Simulation summary

With r2SCAN+rVV10, we obtain for C₁₆H₁₉NO₂ (P2₁) a Vzz(N) of -11.9 ×10²¹ V/m², an electric field gradient asymmetry η at the nitrogen nucleus of 0.09, a N quadrupolar coupling constant CQ (absolute value) of 5.88 MHz and a highest pure quadrupole resonance frequency of nitrogen of 4.54 MHz. Calculations on AgAuSn₄ (P2/m) with r²SCAN yield a Vzz(Ag) of 0.75 ×10²¹ V/m² and an electric field gradient asymmetry η at the silver nucleus of 0.75. Calculations on K₂Co₃S₄ (Fmmm) with r²SCAN yield a Vzz(K) of -1.10 ×10²¹ V/m², an electric field gradient asymmetry η at the potassium nucleus of 0.08, a K quadrupolar coupling constant CQ (absolute value) of 1.61 MHz, a highest pure quadrupole resonance frequency of potassium of 0.805 MHz, a Vzz(S) of -4.29 ×10²¹ V/m² and an electric field gradient asymmetry η at the sulfur nucleus of 0.09. With r²SCAN, we obtain for Sc₂ZrRu₂ (Cmmm) a Vzz(Sc) of 1.30 ×10²¹ V/m², an electric field gradient asymmetry η at the scandium nucleus of 0.42, a Sc quadrupolar coupling constant CQ (absolute value) of 6.89 MHz, a highest pure quadrupole resonance frequency of scandium of 1.45 MHz, a Vzz(Zr) of -2.91 ×10²¹ V/m² and an electric field gradient asymmetry η at the zirconium nucleus of 0.14. With r²SCAN, we obtain for Eu₃Rh₄Al₁₂ (P6₃/mmc) a Vzz(Eu) of 14.6 ×10²¹ V/m², an electric field gradient asymmetry η at the europium nucleus of 0.16, a Eu quadrupolar coupling constant CQ (absolute value) of 319 MHz and a highest pure quadrupole resonance frequency of europium of 95.1 MHz. Calculations on C₂₁H₁₉P (P1) with r2SCAN+rVV10 yield a Vzz(P) of -12.5 ×10²¹ V/m² and an electric field gradient asymmetry η at the phosphorus nucleus of 0.06. Calculations on Ge₄Te₃S (P2/c) with r2SCAN+rVV10 yield a Vzz(S) of 3.49 ×10²¹ V/m², an electric field gradient asymmetry η at the sulfur nucleus of 0.21, a S quadrupolar coupling constant CQ (absolute value) of 5.85 MHz and a highest pure quadrupole resonance frequency of sulfur of 2.95 MHz. With r2SCAN+U, we obtain for NiSc₂SnO₆ (R3) a Vzz(Ni) of -0.149 ×10²¹ V/m², an electric field gradient asymmetry η at the nickel nucleus of 0.00, a Ni quadrupolar coupling constant CQ (absolute value) of 0.583 MHz, a highest pure quadrupole resonance frequency of nickel of 0.292 MHz, a Vzz(Sn) of 2.25 ×10²¹ V/m² and an electric field gradient asymmetry η at the tin nucleus of 0.00. With r²SCAN, we obtain for NH₄RbSO₄ (Pnma) a Vzz(Rb) of -2.75 ×10²¹ V/m², an electric field gradient asymmetry η at the rubidium nucleus of 0.79, a Rb quadrupolar coupling constant CQ (absolute value) of 8.88 MHz, a highest pure quadrupole resonance frequency of rubidium of 4.88 MHz, a Vzz(N) of 0.72 ×10²¹ V/m² and an electric field gradient asymmetry η at the nitrogen nucleus of 0.68. With r²SCAN, we obtain for MgZn₂In (P4/mmm) a Vzz(Mg) of -0.07 ×10²¹ V/m², an electric field gradient asymmetry η at the magnesium nucleus of 0.00, a Mg quadrupolar coupling constant CQ (absolute value) of 0.356 MHz, a highest pure quadrupole resonance frequency of magnesium of 0.107 MHz, a Vzz(Zn) of -0.38 ×10²¹ V/m² and an electric field gradient asymmetry η at the zinc nucleus of 0.55. With r2SCAN+rVV10, we obtain for Ca2ZnSbAs (P21/m) a Vzz(Zn) of 11.6 ×10²¹ V/m², an electric field gradient asymmetry η at the zinc nucleus of 0.45, a Zn quadrupolar coupling constant CQ (absolute value) of 34.1 MHz, a highest pure quadrupole resonance frequency of zinc of 9.87 MHz, a Vzz(Sb) of -4.58 ×10²¹ V/m² and an electric field gradient asymmetry η at the antimony nucleus of 0.99. With r2SCAN+rVV10, we obtain for C₁₅H₁₇FN₂O₅ (P2₁) a Vzz(F) of 27.2 ×10²¹ V/m² and an electric field gradient asymmetry η at the fluorine nucleus of 0.16.